clean Cu(111), reaction HfCp(NMe2)3 → Hf(C5H5)(NMe2)2* + NMe2* (HfCp(NMe2)3 = (cyclopentadienyl)tris(dimethylamido)hafnium) at a full inhibitor layer of acetylacetone (enol) (bound by Hacac → C5H7O2* + ½ H2; 2.7 per nm²), 1.48 nm² cell / rev-vdW-DF2//r2SCAN+rVV10 (remark: not checked against measurements; a structure isn't fully relaxed; from a constrained structure, not a true saddle; the inhibitors move aside, over an unknown barrier) / ΔE‡ relative to the separated reactants 1.74 eV / barrier height measured from the adsorbed state 2.35 eV / ΔE‡ shift of the TS level by the inhibitor (inhibited − uninhibited, best site on each) 1.93 eV
bare TiN(100), reaction MoO2Cl2 → MoO2Cl* + Cl* at a full inhibitor layer of 3-hexyne (bound by hexyne → C6H9* + ½ H2; 2.8 per nm²), less one molecule per cell,, 1.78 nm² cell / rev-vdW-DF2//r2SCAN+rVV10 (remark: not checked against measurements; its electronic state is in doubt) / ΔE‡ relative to the separated reactants -2.83 eV / barrier height measured from the adsorbed state 0.71 eV / ΔE‡ shift of the TS level by the inhibitor (inhibited − uninhibited, best site on each) 0.42 eV / reaction energy before product desorption, relative to the separated reactants -2.83 eV
amorphous SiO2 with 4.1 OH per nm², reaction O-H* + HfCp(NMe2)3 → O-Hf(C5H5)(NMe2)2* + HNMe2 (HfCp(NMe2)3 = (cyclopentadienyl)tris(dimethylamido)hafnium) at a full inhibitor layer of butanoic acid (bound by nPrCOOH + OH* → C4H7O2* + H2O; 3.4 per nm²), less one molecule per cell,, 1.45 nm² cell / HSE06-D3(BJ)//r2SCAN+rVV10 (remark: not checked against measurements; from a constrained structure, not a true saddle; one patch of a glass that a learned potential made; the slab has a lower form) / ΔE‡ relative to the separated reactants -1.44 eV / ΔE‡ shift of the TS level by the inhibitor (inhibited − uninhibited, best site on each) 0.23 eV
amorphous HfO2 surface bearing 6.7 OH groups per nm², reaction [C4H10N]* + HfCl4 → Cl* + [C4H10N]HfCl3 at a full inhibitor layer of butylamine (bound by BuNH2 + OH* → C4H10N* + H2O; 4.2 per nm²), 1.19 nm² cell / ωB97M-V//r2SCAN+rVV10 (remark: not checked against measurements; one patch of a glass that a learned potential made) / ΔE‡ relative to the separated reactants -0.17 eV / barrier height measured from the adsorbed state 0.82 eV / reaction energy before product desorption, relative to the separated reactants -0.48 eV / reaction energy between isolated reactants and isolated products 0.42 eV
amorphous Si3N4 surface with 4.3 NH2 nm⁻² and 4.3 NH nm⁻², reaction N-H* + Ru(EtCp)2 → N-Ru(EtCp)* + EtCpH (Ru(EtCp)2 = bis(ethylcyclopentadienyl)ruthenium) at a full inhibitor layer of trichloro(propyl)silane (bound by Si(nPr)Cl3 + H* → SiC3H7Cl2* + HCl; 2.6 per nm²), less one molecule per cell,, 1.16 nm² cell / optB88-vdW//r2SCAN+rVV10 (remark: not checked against measurements; its edge-sharing tetrahedra may be unusually reactive; one patch of a glass that a learned potential made; the slab has a lower form) / ΔE‡ relative to the separated reactants 2.63 eV / barrier height measured from the adsorbed state 3.62 eV / ΔE‡ shift of the TS level by the inhibitor (inhibited − uninhibited, best site on each) 1.33 eV / reaction energy before product desorption, relative to the separated reactants 1.76 eV / reaction energy between isolated reactants and isolated products 2.02 eV
clean Ru(0001), reaction HfCl4 → HfCl3* + Cl* at a full inhibitor layer of butylamine (bound by BuNH2 → C4H10N* + ½ H2; 2.5 per nm²), less one molecule per cell,, 1.57 nm² cell / optB88-vdW//r2SCAN+rVV10 (remark: not checked against measurements) / ΔE‡ relative to the separated reactants -2.49 eV / barrier height measured from the adsorbed state 0.18 eV / ΔE‡ shift of the TS level by the inhibitor (inhibited − uninhibited, best site on each) -0.24 eV / reaction energy before product desorption, relative to the separated reactants -2.55 eV
clean W(110), reaction [CHO2]* + HfCp(NMe2)3 → NMe2* + [CHO2]Hf(C5H5)(NMe2)2* (HfCp(NMe2)3 = (cyclopentadienyl)tris(dimethylamido)hafnium) at a full inhibitor layer of HCOOH (bound by HCOOH → CHO2* + ½ H2; 7.4 per nm²), 1.48 nm² cell / r2SCAN+rVV10 (remark: not checked against measurements; from a constrained structure, not a true saddle) / ΔE‡ relative to the separated reactants 4.40 eV / barrier height measured from the adsorbed state 5.33 eV
amorphous Al2O3 with 7.2 OH per nm², reaction O-H* + Hf(NMe2)4 → O-Hf(NMe2)3* + HNMe2 (Hf(NMe2)4 = tetrakis(dimethylamido)hafnium) at a full inhibitor layer of (dimethylamino)trimethylsilane (bound by SiMe3(NMe2) + H* → SiC3H9* + C2H7N; 2.7 per nm²), 1.11 nm² cell / HSE06-D3(BJ)//r2SCAN+rVV10 (remark: not checked against measurements; one patch of a glass that a learned potential made; the slab has a lower form) / ΔE‡ relative to the separated reactants 1.27 eV / barrier height measured from the adsorbed state 2.13 eV / reaction energy before product desorption, relative to the separated reactants 0.77 eV / reaction energy between isolated reactants and isolated products 0.76 eV
Si36N22C28H54 model of a-SiCN:H at 39 at% H, reaction Si-CH3 + HCl → Si-Cl + CH4 of one molecule with one Si-CH3 bond, at one 1.87 Å bond picked as typical, with the attacked Si bonded to 4 C, and the leaving C to 3 H and 1 Si at angles of 111°, 111° and 112° to the bond / r2SCAN on r2SCAN+rVV10 geometries (remark: barely checked against measurements; the glass is a bond-switching model; probably about 0.2 eV too low, to judge by coupled cluster on molecules; a higher saddle may lie on the way) / transition-state energy relative to the gas-phase molecule and pristine glass 1.67 eV / transition-state energy above the molecule's lowest state beside the bond 2.02 eV
amorphous Si2N2O slab bearing NH2 (1.7 nm⁻²), OH (3.4 nm⁻²) and NH (3.4 nm⁻²), reaction O-[C3H9Si]* + MoCl5 → O-MoCl4* + [C3H9Si]Cl at a full inhibitor layer of (dimethylamino)trimethylsilane (bound by SiMe3(NMe2) + H* → SiC3H9* + C2H7N; 2.5 per nm²), less one molecule per cell,, 1.18 nm² cell / rev-vdW-DF2//r2SCAN+rVV10 (remark: not checked against measurements; its edge-sharing tetrahedra may be unusually reactive; one patch of a glass that a learned potential made; the slab has a lower form) / ΔE‡ relative to the separated reactants 1.62 eV / barrier height measured from the adsorbed state 2.23 eV / reaction energy between isolated reactants and isolated products 0.12 eV
Cu2O(100) with 5.6 bridging OH per nm² (a model of copper's native oxide), reaction Ru(tmm)(CO)3 → Ru(tmm)(CO)2* + CO (Ru(tmm)(CO)3 = tricarbonyl(trimethylenemethane)ruthenium) at a full inhibitor layer of bis(dimethylamino)dimethylsilane (bound by SiMe2(NMe2)2 + H* → SiC4H12N* + C2H7N; 1.4 per nm²), 1.43 nm² cell / r2SCAN+rVV10 (remark: not checked against measurements) / ΔE‡ relative to the separated reactants 0.91 eV / barrier height measured from the adsorbed state 1.62 eV / ΔE‡ shift of the TS level by the inhibitor (inhibited − uninhibited, best site on each) 0.45 eV / reaction energy before product desorption, relative to the separated reactants 0.68 eV / reaction energy between isolated reactants and isolated products 1.05 eV
F/Ge(111) at a coverage of one F on every top-layer Ge atom, etch step (*Ge)3GeF + HF(g) → (*Ge)2GeF2 + *GeH (HF breaking the Ge-Ge back bond), 1.25 nm² cell / rev-vdW-DF2//r2SCAN+rVV10 (remark: r2SCAN+rVV10 missed its lab check on barriers; a structure isn't fully relaxed) / saddle-point energy relative to the separated-reactant asymptote 1.53 eV
low-k organosilicate glass (SiCOH) with a 2:3 CH3:Si ratio (Si27C18O45H54 supercell), reaction Si-CH3 + H2O → Si-OH + CH4 of one molecule with one Si-CH3 bond, mean over 3 typical bonds / r2SCAN+rVV10 (remark: barely checked against measurements; the glass is a bond-switching model; probably about 0.2 eV too low, to judge by coupled cluster on molecules) / transition-state energy relative to the gas-phase molecule and pristine glass 1.72 eV / transition-state energy above the molecule's lowest state beside the bond 2.16 eV
hydrogenated amorphous silicon-carbon alloy (a-SiC:H) with 42 at.% H (model composition Si40C44H60), reaction Si-Si + HCl → Si-Cl + H-Si of one molecule with one Si-Si bond, at one 2.4 Å bond picked for a low transition state, with the attacked Si bonded to 3 C and 1 Si, and the leaving Si to 3 C and 1 Si at angles of 96°, 101° and 118° to the bond / PBE0-D3(BJ) on r2SCAN+rVV10 geometries (remark: barely checked against measurements; the glass is a bond-switching model; probably about 0.2 eV too low, to judge by coupled cluster on molecules) / transition-state energy relative to the gas-phase molecule and pristine glass 0.35 eV / transition-state energy above the molecule's lowest state beside the bond 0.66 eV
Si46N32C26H28 model of a-SiCN:H at 21 at% H, reaction Si-H + HF → Si-F + H2 of one molecule with one Si-H bond, mean over 3 typical bonds / rev-vdW-DF2 on r2SCAN+rVV10 geometries (remark: barely checked against measurements; the glass is a bond-switching model; this glass's gap and easiest reactions may be those of defects; probably about 0.2 eV too low, to judge by coupled cluster on molecules) / transition-state energy relative to the gas-phase molecule and pristine glass 1.00 eV / transition-state energy above the molecule's lowest state beside the bond 1.66 eV
bare Mo(110), reaction Ru(EtCp)2 → Ru(EtCp)* + EtCp* (Ru(EtCp)2 = bis(ethylcyclopentadienyl)ruthenium) at a full inhibitor layer of butylphosphonic acid (bound by BuPO3H2 → PC4H10O3* + ½ H2; 5.9 per nm²), less one molecule per cell,, 1.54 nm² cell / r2SCAN+rVV10 (remark: not checked against measurements; a surface atom is drawn up, over an unknown barrier; from a constrained structure, not a true saddle; its electronic state is in doubt; the reference layer relaxed to a lower form) / ΔE‡ relative to the separated reactants 8.53 eV / barrier height measured from the adsorbed state 9.19 eV / ΔE‡ shift of the TS level by the inhibitor (inhibited − uninhibited, best site on each) 11.02 eV
amorphous WO3 with 4.1 × 10¹⁴ OH/cm² (model of W native oxide), reaction O-H* + MoCl5 → O-MoCl4* + HCl at a full inhibitor layer of (dimethylamino)trimethylsilane (bound by SiMe3(NMe2) + H* → SiC3H9* + C2H7N; 2.7 per nm²), less one molecule per cell,, 1.46 nm² cell / HSE06-D3(BJ)//r2SCAN+rVV10 (remark: not checked against measurements; from a constrained structure, not a true saddle; its electronic state is in doubt; may be too low, as electrons probably enter the slab's coarsely sampled conduction band; one patch of a glass that a learned potential made) / ΔE‡ relative to the separated reactants 0.63 eV / barrier height measured from the adsorbed state 1.63 eV / ΔE‡ shift of the TS level by the inhibitor (inhibited − uninhibited, best site on each) 0.88 eV
hydroxylated monoclinic ZrO2(-111), with 4.5 bridging OH per nm², reaction O-Zr(NMe2)3* + O3 → O-Zr(NMe2)2(NMeCH2-OOOH)* (oxidant's insertion; following O-H* + Zr(NMe2)4 → O-Zr(NMe2)3* + HNMe2; the grafted Zr is bonded to two O of the surface), 1.33 nm² cell / RPBE//r2SCAN+rVV10 (remark: not checked against measurements; a higher saddle may lie on the way; a lower path may exist; one determinant describes ozone poorly) / ΔE_TS with reactants at infinite separation as reference -0.11 eV / activation energy for the back reaction 1.42 eV
CaMgSi2O6 in non-crystalline form, reaction Si-O + H2O → Si-OH + H-O of one molecule with one Si-O bond, at one 1.62 Å bond picked as typical, with the attacked Si bonded to 4 O, and the leaving O to 1 Si and 2 Ca at angles of 94° and 108° to the bond / r2SCAN+rVV10 (remark: barely checked against measurements; a learned potential made the glass; other bonds change too; probably about 0.2 eV too low, to judge by coupled cluster on molecules; the search is unsure in glasses with a metal; the highest of 2 saddles; a higher saddle may lie on the way) / transition-state energy relative to the gas-phase molecule and pristine glass 1.04 eV
fluorosilicate glass (SiOF) with 7% F (modelled as Si36F8O68), reaction Si-F + HCl → Si-Cl + HF of one molecule with one Si-F bond, at one 1.58 Å bond picked for a low product, with the attacked Si bonded to 1 F and 3 O, and the leaving F to 1 Si / r2SCAN on r2SCAN+rVV10 geometries (remark: barely checked against measurements; the glass is a bond-switching model; probably about 0.2 eV too low, to judge by coupled cluster on molecules) / transition-state energy relative to the gas-phase molecule and pristine glass 1.73 eV / transition-state energy above the molecule's lowest state beside the bond 1.91 eV
amorphous SiBCN containing 8 atomic percent hydrogen (modeled as Si28B24N54C8H10), reaction B-N + H2 → B-H + H-N of one molecule with one B-N bond, at one 1.4 Å bond picked as typical, with the attacked B bonded to 2 N and 1 C, and the leaving N to 1 H, 1 B and 1 Si at angles of 120° and 123° to the bond / rev-vdW-DF2 on r2SCAN+rVV10 geometries (remark: barely checked against measurements; the glass is a bond-switching model; this glass's gap and easiest reactions may be those of defects; probably about 0.2 eV too low, to judge by coupled cluster on molecules; the attacked bond doesn't fully break) / transition-state energy relative to the gas-phase molecule and pristine glass 1.91 eV / transition-state energy above the molecule's lowest state beside the bond 2.05 eV
otherwise uncovered (11-20) surface of GaN, reaction H2(g) + CH3* → H* + CH4(g) (exchange with a surface group; the molecule's H atom bonds to the surface group's C atom, and the rest of the molecule stays on the surface) at a surface Ga atom, a neighbouring N bears H, 1.14 nm² cell / ωB97M-V//r2SCAN+rVV10 (remark: not checked against measurements) / ΔE_TS with reactants at infinite separation as reference 1.33 eV / ΔE‡_rev (adsorbed products) 1.41 eV